Calculated properties

wurtzite GaN [P63mc], Sc on Ga's site next to a vacancy of Ga, charge 0, spin 3/2, about Cs symmetry, nucleus: Ga with 4 N at 1.93 to 1.95 Å, 1.93 Å from the atom with the most spin, mean of 2 alike | PBEsol on HSE06 geometries | CQ(⁶⁹Ga) 10.4 MHz | local spin population from Voronoi analysis -0.002 electrons
ferroelectric orthorhombic HfO₂, Si-Si pair (SiHf–SiHf), charge +1, spin 1/2, about C1 symmetry, nucleus: Si with 5 O at 1.69 to 1.81 Å, part of the defect, 1.81 Å from the atom with the most spin | DFT-HSE06 (remark: a lower, rearranged state exists; the electron may be partly the host's own) | local spin population from Voronoi analysis -0.014 electrons | PAW-sphere s spin population of the atom -0.004 electrons | spin-up minus spin-down p occupation in the atom's PAW sphere -0.007 electrons | d contribution to the site's PAW-sphere spin magnetisation -0.003 electrons
Y-doped monoclinic HfO₂ (P21/c) with Y on 6.25% of cation sites and charge-compensating vacancies on 1.56% of O sites, epitaxially strained to the (001) plane of the polar phase at -3% biaxial strain, in its own lowest-energy orientation, single Hf₃₀Y₂O₆₃ SQS | HSE06 on r2SCAN+rVV10 geometries (remark: not checked against measurements) | shift of the highest occupied level from its position in the polar Pca2_1 film, using anion alignment -0.14 eV | conduction band minimum relative to that of the polar Pca21 film (aligned at the anions) 0.07 eV
bixbyite In₂O₃(111) with a bridging hydroxyl coverage of 3.4 OH/nm², reaction OH* + AcOH → OAc* + H2O (surface group's replacement), lateral cell area of 1.78 nm² | r2SCAN+rVV10 (remark: not checked against measurements; a more strongly bound state lies off this path) | E_ads before reaction (negative = bound) -0.77 eV